Simulation summary

Within r²SCAN+SOC, Ca₂IrRhZn₄ (space group Amm2) (remark: doubtful: the cell and its end members may not have kept one structure) is found to have a formation energy referenced to the Cmcm phases of CaRhZn₂ and CaIrZn₂ of -1.831 meV atom⁻¹. C substituting for B in Zr3InB (space group Pm-3m) (25% C) was studied in OFR2, where its mean density of states in a window of roughly ±0.4 eV centred on EF equals 0.551 states/eV per atom. A platinum atom occupying a palladium lattice site (Pt_Pd) (site 2 of 2) in Fe₃Pd₂ (space group P4/mmm) (25% Pt) was studied in DFT-HSE06, where its mean density of states in a window of roughly ±0.4 eV centred on EF equals 0.383 states/eV per atom, its spin polarization near the Fermi level equals -49.33 %, its cell spin magnetic moment equals 20.59 Bohr magnetons and its max. atomic spin moment ms equals 3.494 Bohr magnetons. The (112̄0) surface plane of AgAlY (space group P6̄m2) (4.6 Å film) was studied in DFT-HSE06 (remark: doubtful: the cells may differ in a second way, such as a distortion that only some of them made, so their differences needn't come from the stated change), where its workfunction equals 3.61 eV. The (101) surface plane of BaO₂Y₂ (space group I4/mmm) (7.7 Å film) was studied in DFT (LDA), where its workfunction equals 1.71 eV. Within DFT-HSE06, an aluminum atom occupying a germanium lattice site (Al_Ge) (site 4 of 6) in Ge₃SiSn (space group Cm) (1 in 18) is found to have a calculated width of the largest electronic gap close to EF of 0.612 eV and a calculated E_LUMO − E_HOMO of 0.000 eV. A sulfur atom occupying a selenium lattice site (S_Se) in a sheet of SeSi₂ (1 in 16) was studied in DFT-r2SCAN, where its energy of substitution equals -0.27 eV. Within MACE-MPA-0 (machine-learned potential), the neutral carbon interstitial (Cᵢ) in Rh₃Zn (space group P6₃/mmc) (24-atom cell, Rh-rich) is found to have an E_form of 0.27 eV.